DFT results

[DFT (LDA)] AlCu (Pm-3m) (remark: doubtful: it includes the strain energy of another functional's geometry): energy relative to the P-1 structure = 82.95 meV/atom